formula	system	method	remark	O 1s binding energy relative to the average for oxygen in the defect-free film [eV]
amorphous InGaZnO4	O atom (neighbours Ga at 1.84 Å (which has 4 O), Ga at 1.86 Å (5 O), In at 2.16 Å (5 O); 2.59 Å from the defect) at interstitial H (charge -1; as H on metal; nearest metals Zn at 1.7 Å, In at 1.9 Å, Zn at 2.7 Å, In at 2.9 Å and Ga at 3.3 Å)	HSE06 ΔSCF on r²SCAN geometries	not checked against measurements; a learned potential made the glass; usually not the lowest form at this charge; includes a lasting rearrangement of the glass; without the cell's charged background, about 0.2 eV higher per unit of positive charge	0.48